{"compound": "clean α-Al₂O₃(0001)", "system": "surface Al atom (bonded to 3 O, and to Cl of the adsorbate; 0.2 Å above the adsorbate-free surface's top heavy atom; one of 2 alike) beside intact adsorbed Si2Cl6, surface coverage 0.73 nm⁻²", "method": "HSE06 ΔSCF on r2SCAN+rVV10 geometries", "remark": "its lab check passed, but had no case like this; at best metastable, as a reacted form is lower", "XPS chemical shift of Al 2p3/2 from the substrate component [eV]": 0.22}